[DFT-LDA] Na2NiCl5 (space group I4mm, tetragonal) (remark: doubtful: it relaxed to a cell whose proportions differ from the given one's by over 8%): largest local spin magnetic moment μ_spin = 0.595 μB
[HSE03] KV2S2O (space group P4/mmm, tetragonal), biaxially strained by +1.6% in the (001) plane, cell otherwise fixed: largest local spin magnetic moment μ_spin = 1.796 μB